Within DFT-r2SCAN, the (010) facet of orthorhombic PtNiSi2 in Pmn2_1 (5.4 Å thick layer) is found to have a work function of 5.09 eV.
orthorhombic Si2N2O in Cmc2_1 was studied in DFT-PBE, where its computed band gap equals 5.04 eV.
The (111) facet of face-centered cubic Sn (5.6 Å thick layer) was studied in DFT-PBEsol, where its surface energy equals 0.32 J/m2. Measurements on Sn (I41/amd) find a mean surface energy of 0.685 J/m² (at the melting point).
Within AM05, rhombohedral LiVO2 in R-3m is found to have a density of states within about 0.2 eV of the Fermi level of 0.532 states/eV per atom and a mean Fermi velocity of 2.891 10⁵ m/s.
Within DFT-PBEsol, As substituting for Ge in Si3C2Ge in P3m1 (1 in 4) (remark: doubtful) is found to have a substitution energy of 1.21 eV.
rhombohedral InTe in R3m was studied in DFT (LDA) (remark: doubtful: it includes the strain energy of another functional's geometry), where its energy of formation equals -0.27 eV/atom. Experiment gives InTe (I4/mcm) a formation enthalpy of -17.2 kcal/mol (298 K).
The (10-10) surface of Nb2GaC in P63/mmc (10.7 Å film) was studied in DFT (LDA), where its density of states within about 0.2 eV of the Fermi level equals 0.543 states/eV per atom.
Within DFT-PBE, a neutral molybdenum-on-sulfur antisite defect in a sheet of MoS2 (supercell of 36 atoms) is found to have a net spin moment of the cell of 2 μB and a largest spin moment on one atom of 1.736 μB.
Within DFT (LDA), the (10-10) facet of trigonal Al5GaN6 in P31m (4.7 Å thick layer) is found to have an electron affinity of 3.60 eV.
Within PET-OMat-S (machine-learned potential), rock-salt AlAs is found to have a shear modulus (Hill average) of 39.45 GPa, a Young's modulus (Hill average) of 100.4 GPa, an elastic constant C11 of 148.3 GPa, an elastic constant C12 of 36.10 GPa, an elastic constant C44 of 31.08 GPa and a Poisson's ratio (Hill average) of 0.272. In the lab, AlAs (F-43m) shows a shear modulus of 42.4 GPa, a Young's modulus of 116 GPa and a Poisson's ratio of 0.27.
Within DFT-PBE, a bismuth dopant on a tin site in trigonal ordered Sn0.25Si0.75 in P3m1 (sublattice concentration 1/9) (remark: doubtful: it includes the strain energy of another functional's geometry) is found to have a substitution energy of 0.95 eV.
orthorhombic Ag3Sn was studied in DFT-PBEsol, where its density of states within about 0.2 eV of the Fermi level equals 0.277 states/eV per atom.
Within DFT-PBEsol, a carbon dopant on an arsenic site in trigonal InAs in P3m1 (sublattice concentration 1/18) is found to have a computed gap between filled and empty levels of 0.000 eV.
Within PET-OMAD-S (machine-learned potential), the (111) facet of K2PtCl6-type Rb2TiCl6 (17.7 Å thick layer) is found to have a surface energy of 0.06 J/m2.
Within revTPSS, a neutral interstitial oxygen atom in rhombohedral VNbC2 in R-3m (28-atom supercell, referenced to the pure elements) (remark: doubtful: it includes the strain energy of another functional's geometry) is found to have a defect formation energy of 2.38 eV.
Within DFT-PBEsol, the (100) surface of theta-Al2O3 in C2/m (22.9 Å film) is found to have a computed band gap of 4.25 eV. In experiments on bulk Al2O3 (θ, C2/m), the band gap is 7.4 eV.
trigonal Li4S3O in P3m1 was studied in DFT-r2SCAN (remark: doubtful: it includes the strain energy of another functional's geometry), where its energy of mixing from LiO and LiS in the P63/mmc structure equals 59.07 meV/atom.
Within DFT-PBEsol, the (11-20) facet of rhombohedral Ga2NAs in R3m (5.4 Å thick layer) is found to have a surface energy of 0.53 J/m2.
rhombohedral Si3C in R3m was studied in DFT-PBEsol, where its density of states within about 0.4 eV of the Fermi level equals 0.229 states/eV per atom.
Within DFT (LDA), an atomically thin sheet of α-SnSe (3L) (remark: doubtful) is found to have a cleavage energy of 0.43 J/m2.
Within r2SCAN+rVV10, trigonal Mg3ICl5 in P31m is found to have a volume of 24.8 Å³/atom.
LaNi2P2 in I4/mmm was studied in DFT-PBEsol, where its density of states within about 0.2 eV of the Fermi level equals 0.389 states/eV per atom.
Within HSE06@PBE, alpha-BiAsO4 is found to have a computed widest gap near the Fermi level of 4.798 eV and a computed gap between filled and empty levels of 4.798 eV.
Within DFT-PBEsol, O substituting for N (next to 3 In and 3 Sc) in YScIn2N4 in R3m (6.25% O) is found to have a lattice constant a of 3.304 Å, a lattice constant c of 32.08 Å, a mean distance from the doped site to its 6 nearest neighbours of 2.353 Å and a change in volume per atom of -0.078 %.
Within DFT-PBEsol, the (100) facet of orthorhombic TiW in Cmmm (7.8 Å thick layer) is found to have a mean distance to the nearest neighbour of 2.622 Å, a distance between the film's outermost nuclei of 6.170 Å and a shortest distance between two atoms of 2.564 Å.
Within HSE06@PBE, monoclinic GaAlS3 in C2/m is found to have a computed band gap of 1.79 eV.
orthorhombic Ga2AlAs2Sb in Pmn2_1 was studied in HSE06@PBE, where its computed smallest direct gap equals 1.298 eV.
Within DFT-PBE, the (110) facet of zinc-blende CdS in F-43m (4.2 Å thick layer) is found to have an ionization energy of 5.99 eV. Experiment gives CdS (phase not stated) an ionisation energy of 6.7 eV (single crystal, (110) face, 1x1 surface).
Within DFT-PBE, an atomically thin sheet of orthorhombic SrZrTe6 in Amm2 (1 ML) is found to have a density of states within about 0.2 eV of the Fermi level of 0.340 states/eV per atom.
Within DFT (LDA), an atomically thin sheet of orthorhombic ordered MoS1.5Se0.5 in Pmn2_1 (2L) (remark: doubtful) is found to have an electron affinity of 4.91 eV.
orthorhombic PdNiGe2 in Pmn2_1 was studied in RPBE, where its density of states within about 0.4 eV of the Fermi level equals 0.332 states/eV per atom.
Within DFT-PBEsol, the (11-20) surface of CdAg in P-6m2 (6.0 Å film) is found to have a surface energy of 0.86 J/m2.